PBEsol ΔSCF on r2SCAN+rVV10 geometries run on Ru(0001), with a quarter layer of O in hcp hollows (2×2), O atom (bonded to Mo) of intact adsorbed MoO2Cl2, coverage 0.99 per nm² (remark: its lab check passed, but had no case like this; at best metastable, as a reacted form is lower) finished: O 1s XPS peak position on a Fermi-referenced binding-energy scale calibrated with one measured line = 529.98 eV
r2SCAN+rVV10 run on clean Mo(110), inhibitor layer of acetic acid (bound by AcOH → C2H3O* + O* + ½ H2), 1.54 nm² surface unit cell (remark: this method missed its lab check on layers' densities and losses; the first product reacted further) finished: reaction energy per molecule for raising the grafting density from 3.9 to 4.6 nm⁻² = -1.95 eV
r2SCAN+rVV10 run on anatase-phase TiO2 with 1 Sr substituted for Ti and 2 H inserted interstitially in a cell of 8 formula units, most stable of the configurations tested, unstressed, P2 space group (remark: not checked against measurements) finished: shortest crystallographic axis length = 3.755 angstrom, intermediate unit-cell dimension = 3.755 angstrom, length of the longest cell axis = 10.644 angstrom, V_cell/Z = 37.51 Å³, greatest distance of any atom from its ideal site = 1.00 angstrom
rev-vdW-DF2//r2SCAN+rVV10 run on amorphous TiO2 film surface with an areal OH density of 4.1/nm², reaction [C5H7O2]* + MoCl5 → Cl* + [C5H7O2]MoCl4* at a full inhibitor layer of acetylacetone (enol) (bound by Hacac + OH* → C5H7O2* + H2O; 2.0 per nm²), 1.46 nm² surface unit cell (remark: not checked against measurements; in the adsorbed product the ligand only bridges to the surface; one patch of a glass that a learned potential made) finished: ΔE, separated reactants → adsorbed products = -0.90 eV
PBE0-D3(BJ)//ωB97X-D3(BJ) run on the gas-phase dissociative ionization e⁻ + OsS2 → OsS⁺ + S + 2 e⁻ (remark: not checked against measurements; a ground state's spin is unsure) finished: thermodynamic threshold (T = 0 K) = 13.12 eV
r2SCAN on r2SCAN+rVV10 geometries run on glassy HfO2, one Ar atom, at one supercell's bottleneck, ringed by 4 Hf and 4 O atoms and centred 1.78 Å from the nearest atom of the empty host, with a closest Ar–O contact of 2.40 Å (remark: not checked against measurements; a learned potential made the glass; bonds of the glass change; a lower path may be missing) finished: permeation barrier (highest point on the lowest-barrier path through the glass, relative to the free gas) = 5.51 eV, diffusion activation energy ED (maximum along the most favourable pathway through the glass, measured from the most stable site) = 3.58 eV
optB88-vdW on rev-vdW-DF2 geometries run on α-SiO2(0001) (quartz) bearing 9.7 geminal Si-OH groups per nm², ordered monolayer of the aminosilane C22H49NSi (O-H* + R-SiMe2(NMe2) → O-SiMe2R* + HNMe2, R = octadecyl), 1.95 molecules/nm², 2 per cell (remark: not checked against measurements) finished: ΔE_rxn per molecule (vs uncoated surface + gas, negative if favourable) = -2.52 eV
G₀W₀@r2SCAN + r2SCAN relaxation energies run on 3C-SiC (F-43m, no. 216), silicon-site palladium (remark: less sure for a partly filled d or f shell; not converged with the cell's size; not checked against measurements) finished: trap level Et − Ev (+/2+) = 0.65 eV
r2SCAN-D4//ωB97X-D3(BJ) run on gas-phase dissociative ionization e⁻ + SbH2(OMe) → SbH2 + OCH3⁺ (rearranged) + 2 e⁻ (remark: not checked against measurements) finished: thermodynamic threshold (T = 0 K) = 9.94 eV
B2GP-PLYP-D3(BJ)//ωB97X-D3(BJ) run on gas-phase dissociative ionization e⁻ + SnMe(CF3) → SnMe + CF3⁺ + 2 e⁻ (remark: not checked against measurements) finished: thermodynamic threshold (T = 0 K) = 11.50 eV
DFT-LDA run on monoclinic (P21/c) HfO2 in which Zr takes 75% of the metal sites by successively filling neighbouring metal planes normal to the a axis of the polar structure, Zr24Hf8O64 periodic cell, no epitaxial constraint, relaxed lattice (remark: not checked against measurements) finished: tr(ε∞)/3 = 5.22
scalar-relativistic r2SCAN run on isolated As⁰–Nb⁰ atom pair, energies in the center-of-mass system, collision at zero impact parameter, lowest state found (remark: not checked against measurements) finished: turning-point distance for a collision energy of 1000 eV = 0.619 angstrom, turning-point distance for a collision energy of 3000 eV = 0.4431 angstrom
harmonic transition-state theory on r2SCAN+rVV10//rev-vdW-DF2 run on loss of one Cl atom from adsorbed SiClF to the surface, forming SiF* and Cl*, on Si-terminated NiSi2(111) (remark: the same calculation in rev-vdW-DF2 missed its lab check on barriers) finished: log10 k_fwd (s⁻¹) at 200 °C = 9.5, log10 k_fwd (s⁻¹) at 300 °C = 10.0, log10 k_fwd (s⁻¹) at 400 °C = 10.4, lg(k_rev/s⁻¹) at 300 °C, site-normalised, unit coverages = 8.5
LAK on r2SCAN geometries run on amorphous indium gallium zinc oxide with an atomic ratio of In:Ga:Zn = 2:3:1, O atom (bonded to 2 In and 1 Ga; 2.56 Å from the defect) at an O vacancy holding two H (charge +2; as one H on metal and a hydroxyl; the missing O was bonded to 1 In and 2 Ga; nearest metals Ga at 2.0 Å, In at 2.0 Å, Ga at 2.5 Å, Zn at 3.5 Å and Ga at 3.5 Å) (remark: such values missed their lab check; a learned potential made the glass) finished: ¹⁷O C_Q = 4.29 MHz
r²SCAN run on (Sr, Sn)-codoped w-GaN with Sr on 8.33% and Sn on 8.33% of cation sites, stress-free, single Ga40Sr4Sn4N48 special quasirandom structure, collective polarization reversal through the hexagonal-BN-like intermediate (remark: the same calculation in r2SCAN+rVV10 missed its lab check; real films switch at far lower fields) finished: Ec,int from the path's maximum slope, forward direction = 38.4 MV/cm, backward intrinsic coercive field (maximum-slope estimate from the switching path) = 35.8 MV/cm
PBEsol ΔSCF on r2SCAN+rVV10 geometries run on clean (100) surface of silicon with p(2×2) ordering of buckled dimers, F atom (bonded to Si of the surface; F-surface Si 1.60 Å) of reacted NF3 (split into N (on Si) and 3 × F (on Si)), adsorbed at an areal density of 0.85/nm² (remark: not checked against measurements; other products may be lower) finished: F 1s CLS vs. N-bonded F in gas-phase NF3 = -4.37 eV
ωB97X-D3(BJ) run on gaseous MoCl(CO)5, name: pentacarbonylchloromolybdenum finished: zero-point vibrational energy (ZPVE) = 1.130 eV
HSE run on zinc-blende CdS (F-43m, no. 216), interstitial phosphorus atom, chemical potentials referenced to the elemental phases (remark: a lower state may be missing; the guest may have taken a host atom's site; not checked against measurements) finished: energy of formation for net charge -1 with the electron chemical potential at the VBM = 4.94 eV
DFT-LDA run on a 4-layer stack of WS2 in AbA BcB CaC AbA stacking, sites lettered from the bottom, anions in capitals, doped by two symmetric gates, carriers at 300 K, atoms held fixed, steps are vacuum above minus below, each extrapolated to the plane midway between the outermost atoms (remark: the same calculation in r2SCAN+rVV10 missed its lab check) finished: out-of-plane potential step at hole sheet concentration ps = 3×10¹³ cm⁻² = -105.3 mV, out-of-plane potential step at hole sheet concentration ps = 1×10¹³ cm⁻² = -182.3 mV, out-of-plane potential step at hole sheet concentration ps = 0.3×10¹³ cm⁻² = -220.2 mV, built-in potential step without free carriers = -238.3 mV, electrostatic potential jump at a sheet electron density of 0.3×10¹³ cm⁻² = -212.2 mV, electrostatic potential jump at a sheet electron density of 1×10¹³ cm⁻² = -159.7 mV
ωB97M-V//ωB97X-D3(BJ) run on gas-phase dissociation HfBr(NMe2)3⁺ → Hf(NMe2)3 + Br⁺ (remark: not checked against measurements) finished: D(0 K) = 9.23 eV
r2SCAN ΔSCF run on amorphous indium zinc oxide with an atomic In:Zn ratio of 1:5, O atom (of those within 4 Å) whose 1s level changes most at interstitial H (charge -1) (remark: not checked against measurements; a learned potential made the glass; most sites probably have a lower form) finished: 1σ of the O 1s CLS (N = 8 sites) = 0.30 eV
r2SCAN+rVV10//rev-vdW-DF2 run on the reaction cod* → cyclo[CH2CH2CHCHCH2CHCHCH]* + H* on Rh(111), cod: 1,5-cyclooctadiene (remark: not checked against measurements; the slab's lower magnetic state isn't used) finished: reaction energy for separately adsorbed reactants and products = -0.70 eV
r2SCAN-D4//ωB97X-D3(BJ) run on loss of NH2 from AlH(NH2) to give AlH in the gas phase (remark: not checked against measurements) finished: ΔE_diss(0 K) = 3.26 eV
HSE06 on r2SCAN+rVV10 geometries run on (10-10)-plane 180° domain wall of wz-InN, zigzag polarity inversion boundary (IDB*) (remark: not checked against measurements; small changes of the gap are unreliable) finished: theoretical E_gap (of a single domain, on the supercell's k-mesh) = 0.72 eV, theoretical E_gap (with the walls, on the supercell's k-mesh) = 0.75 eV, VBM shift relative to a single domain = 0.00 eV, conduction band minimum relative to that of a single domain = 0.03 eV
r²SCAN run on P21/c monoclinic ZrO2 with 6.25% Al and 3.12% Ge cation-site substitution and 1.56% compensating O-site vacancies, zero pressure, one Zr29Al2GeO63 SQS (remark: not checked against measurements) finished: pseudocubic short-axis length = 5.120 angstrom, length of the middle pseudocubic axis = 5.159 angstrom, length of the longest pseudocubic cell edge = 5.345 angstrom
r2SCAN ΔSCF on r2SCAN+rVV10 geometries run on amorphous InGaZnO4 with 6.9 OH per nm², Cl atom (bonded to Si; accepting 2 H bonds from O) of intact adsorbed SiH2Cl2, coverage 0.86 per nm² (remark: not checked against measurements; one small patch, and a learned potential made the glass; the surface is metastable, as it has a lower form; at best metastable, as a reacted form is lower) finished: Cl 2p3/2 CLS vs. Si-bonded Cl in gas-phase SiH2Cl2 = -2.98 eV, Cl 2p3/2 XPS shift due to initial-state effects, relative to Si-bound Cl in SiH2Cl2 vapor = -1.53 eV, core-hole screening part of the Cl 2p3/2 CLS relative to Cl bonded to Si in an isolated SiH2Cl2 molecule = -1.45 eV
optB88-vdW//rev-vdW-DF2 run on SiBrCl3 adspecies on the Si termination of C54 TiSi2(111) (remark: the same calculation in rev-vdW-DF2 missed its lab check) finished: E_ads (negative if bound) = -0.53 eV, E_f (vs. HCl(g), SiH4(g), HBr(g), H2(g)) = -3.73 eV
PBEsol + transition-state theory with r2SCAN vibrations run on VSi2 (P6222), 0.2 at.% excess Si (remark: the same calculation in r2SCAN missed its lab check on diffusion in compounds; leaves out a mechanism that could be faster; a lower path may exist) finished: activation energy for net-transport (non-tracer) diffusion of V in the basal plane at 300 °C = 4.55 eV, base-10 logarithm of the in-plane (basal) diffusion coefficient of V for net transport rather than tracer motion, in cm²/s, at 100 °C = -65.2, base-10 logarithm of the in-plane (basal) diffusion coefficient of V for net transport rather than tracer motion, in cm²/s, at 300 °C = -43.7, base-10 logarithm of the in-plane (basal) diffusion coefficient of V for net transport rather than tracer motion, in cm²/s, at 400 °C = -37.7
r2SCAN-D4/SMD//B3LYP-D4 with no outer waters run on the aqueous conversion of [Ce(C5H7O2)(OH)(H2O)5]⁺ (dodecahedral, doublet, ligand bound by 2 carbonyl O) to [Ce(C5H7O2)(OH)(H2O)3]⁺ (octahedral, doublet, ligand bound by 2 carbonyl O), balanced by liquid water; ligand, in any protonation state: acetylacetonate (remark: not checked against measurements; Ce's f orbital was held fixed, which can move it by several kJ/mol) finished: standard free energy change ΔG° at 25 °C = 2.4 kJ/mol
r²SCAN run on GaAs (F-43m, no. 216), periodically ordered alloy containing 1 Be_Ga per 8 Ga lattice sites, electrically neutral F-43m cell of Ga7BeAs8, tensile test along [111], fully relaxed apart from the imposed strain finished: volumetric strain at a tensile strain of 13.1% = 8.9 %, volumetric strain at a tensile strain of 13.7% = 9.4 %, volumetric strain at a tensile strain of 15% = 10.7 %, volumetric strain at a tensile strain of 17.5% = 13.0 %
r²SCAN run on amorphous indium gallium zinc oxide with an atomic ratio of In:Ga:Zn = 2:1:1, O atom (bonded to 3 In and 1 Ga; 2.91 Å from the defect) at interstitial H (charge -1; as a hydroxyl; nearest metals Ga at 2.4 Å, Ga at 2.7 Å, In at 2.7 Å, Ga at 2.8 Å and Ga at 3.1 Å) (remark: not checked against measurements; a learned potential made the glass; the structure isn't a minimum in HSE06; it may ionize in a larger cell; metals trap two of the electrons, and in HSE06 such forms are almost never as stable as charge +1; without the cell's charged background, about 0.2 eV higher per unit of positive charge; with the core hole its sign may differ) finished: initial-state contribution to the O 1s binding energy shift from the average over O atoms in the defect-free film = 0.05 eV, O 1s BE shift (initial state only, same atom, defective minus pristine) = -0.39 eV
PBE0-D3(BJ)//ωB97X-D3(BJ) run on gas-phase dissociative electron attachment e⁻ + Nb(NtBu)H → NbH⁻ + NtBu (remark: not checked against measurements; a ground state's spin is unsure) finished: thermodynamic threshold (T = 0 K) = 4.70 eV